DFT results

Calculations on ZnCaO<sub>2</sub> [#187] with r²SCAN yield a hole effective mass m<sub>h</sub>* harmonically averaged over directions of 1.141 m_e, a modulus of rigidity (Hill average) of 35.83 GPa, a Young's modulus (Voigt–Reuss–Hill average) of 97.36 GPa, a C<sub>11</sub> of 144.9 GPa and a C<sub>12</sub> of 118.7 GPa.
With DFT-LDA, we obtain for NbCrS<sub>2</sub>Se<sub>2</sub> [#10] (ε_[010] = +2.4%, uniaxial) a computed band gap of 0.0 eV.
Calculations on rock-salt zirconium carbide with LDA+SOC yield a N(E) within ~0.2 eV of E<sub>F</sub> of 0.152 states/eV per atom and a mean Fermi speed of 5.346 10⁵ m/s.
With GGA-PBE, we obtain for CuPt-ordered Ga<sub>2</sub>AsSb [#160] (remark: doubtful) a density of 5.175 g/cm³.
With r²SCAN, we obtain for ZnN<sub>4</sub>H<sub>8</sub>Br<sub>2</sub> [#12] (-1% (001) biaxial strain) an energy difference ΔE with respect to the unstrained lattice of 0.510 meV/atom and an average in-plane normal stress (+ tensile, − compressive) of -0.535 GPa.
Calculations on CoRuMoTa [#47] with GGA-PBE yield a N(E) within ~0.2 eV of E<sub>F</sub> of 1.028 states/eV per atom and a mean Fermi speed of 4.510 10⁵ m/s.
With rev-vdW-DF2, we obtain for LiAuTaI6 [R3] an atomic volume of 33 Å³/atom.
With WC, we obtain for AlScYN<sub>3</sub> [#4] (cell parameters taken from YGaAlN<sub>3</sub>) a computed lowest direct band-gap energy E<sub>dir</sub> of 2.563 eV.